First-principles data

r2SCAN meta-GGA predicts that Ti2NbZn (I4/mmm) has an electronic density of states near the Fermi level (within about 0.4 eV) of 0.955 states/eV per atom.
WC gives Zr7TaAu2C4As2 (Cm) (two widely spaced dopants) an electronic density of states near the Fermi level (within about 0.4 eV) of 0.542 states/eV per atom.
r2SCAN meta-GGA predicts that Al substituting for Ga in SrMgZnGa2 (I-4m2) (10% Al) has an electronic density of states near the Fermi level (within about 0.4 eV) of 0.398 states/eV per atom.
r2SCAN meta-GGA gives P substituting for Te (3-fold site) in Rh5Te8 (P-3m1) (1 in 16) an electronic density of states near the Fermi level (within about 0.4 eV) of 0.551 states/eV per atom.
DFT (PBEsol) gives Ba5Zn6 (P-6m2) an electronic density of states near the Fermi level (within about 0.4 eV) of 0.841 states/eV per atom.
HLE17 gives rocksalt yttrium monosulfide (Fm-3m) an electronic density of states near the Fermi level (within about 0.4 eV) of 0.475 states/eV per atom.
HSE06 hybrid DFT predicts that Zn_{Ga} in ScIrGa (Pnma) (site fraction 1/8) has an electronic density of states near the Fermi level (within about 0.4 eV) of 0.426 states/eV per atom.
r2SCAN+rVV10 gives SrMgGaGe2 (I-4m2) an electronic density of states near the Fermi level (within about 0.4 eV) of 0.309 states/eV per atom.
optB88-vdW gives Re_{Ti} (site 1 of 2) in titanium trialuminide (I4/mmm) (dopant: Re, 25%) an electronic density of states near the Fermi level (within about 0.4 eV) of 0.464 states/eV per atom.
WC predicts that a neutral Ag vacancy in ScAg2In (Fm-3m) (64-atom cell) (remark: doubtful) has an electronic density of states near the Fermi level (within about 0.4 eV) of 0.467 states/eV per atom.
DFT (PBEsol) gives neutral Sb_{As} (5-fold site) in ordered LaIr2Sb0.5As1.5 (P-4m2) (30-atom host supercell) an electronic density of states near the Fermi level (within about 0.4 eV) of 0.502 states/eV per atom.
DFT-LDA predicts that In_{Ti} in NiAs-type titanium monosulfide (site fraction 1/18) has an electronic density of states near the Fermi level (within about 0.4 eV) of 0.636 states/eV per atom.
DFT (PBEsol) predicts that CaZn4Ge3 (P4/mmm) has an electronic density of states near the Fermi level (within about 0.4 eV) of 0.209 states/eV per atom.
r2SCAN+SOC predicts that I_{Te} in Ba2AuTe2F2 (P-4m2) (site fraction 1/8) has an electronic density of states near the Fermi level (within about 0.4 eV) of 0.343 states/eV per atom.
rVV10 predicts that Cd substituting for In in Sc3In2Al (P4/mmm) (1 in 8) has an electronic density of states near the Fermi level (within about 0.4 eV) of 0.850 states/eV per atom.
DFT (PBEsol) gives Sn_{In} in Pd3Cu2In (C2/m) (site fraction 1/6) an electronic density of states near the Fermi level (within about 0.4 eV) of 0.306 states/eV per atom.
r2SCAN meta-GGA predicts that Si_{Sb} (4-fold site) in Sr2Ag4BiSb3 (C222) (site fraction 1/9) has an electronic density of states near the Fermi level (within about 0.4 eV) of 0.254 states/eV per atom.
SG4 predicts that neutral Sn_{i} in ordered Sn0.5Ge0.5 (P3m1) (36-atom host supercell) (remark: doubtful: the cell, or its vacuum, may be too small for this result) has an electronic density of states near the Fermi level (within about 0.4 eV) of 0.283 states/eV per atom.
r2SCAN meta-GGA predicts that Fe_{Co} in Mn2CoAl2B2 (Cmmm) (site fraction 1/5) (remark: doubtful) has an electronic density of states near the Fermi level (within about 0.4 eV) of 0.346 states/eV per atom, a spin polarisation of the electronic states near the Fermi level of 30.93 %, a net magnetic moment of the simulation cell (spin only) of 4.622 μB and a largest local magnetic moment (spin contribution) of 0.718 μB.
r2SCAN meta-GGA predicts that Ge substituting for Sb in ScHfSb (P4/nmm) (1 in 8) has an electronic density of states near the Fermi level (within about 0.4 eV) of 0.728 states/eV per atom.
r2SCAN meta-GGA gives C14 NbCo2 an electronic density of states near the Fermi level (within about 0.4 eV) of 1.141 states/eV per atom, a spin polarisation of the electronic states near the Fermi level of -20.32 % and a largest local magnetic moment (spin contribution) of 1.807 μB.
DFT (PBEsol) predicts that a free-standing 2D crystal of manganese disulfide (remark: doubtful: the moment doesn't fit the electron count, so bands are partly filled on this k-mesh) has an electronic density of states near the Fermi level (within about 0.4 eV) of 0.404 states/eV per atom, a spin polarisation of the electronic states near the Fermi level of -28.99 % and a largest local magnetic moment (spin contribution) of 2.603 μB.
rev-vdW-DF2 gives Mg substituting for Ag (site 1 of 2) in Pt5Ag3 (C2/m) (1 in 9) an electronic density of states near the Fermi level (within about 0.4 eV) of 0.889 states/eV per atom.
DFT (PBEsol) gives V2Mn3Ru3 (R3m) an electronic density of states near the Fermi level (within about 0.4 eV) of 0.870 states/eV per atom, a spin polarisation of the electronic states near the Fermi level of 52.76 % and a largest local magnetic moment (spin contribution) of 2.988 μB.